elementary step CH3CH(C)NC(CH3)O* + * → CH3C(O)N* + CH3CHC* on Co(0001) by optB88-vdW//rev-vdW-DF2 (remark: the same calculation in rev-vdW-DF2 missed its lab check) -> barrier height from the adsorbed reactant to the transition state 0.81 eV